First-principles data

| Formula | Space group | Case | Functional | Result |
|---|---|---|---|---|
| half-Heusler TaPtGa | - | +1% uniaxial strain along [110] | HSE06 | calculated minimum direct band gap 1.588 eV |
| Ba4P2FBr | P2/m | - | DD-r²SCANH | calculated VBM–CBM gap 2.21 eV |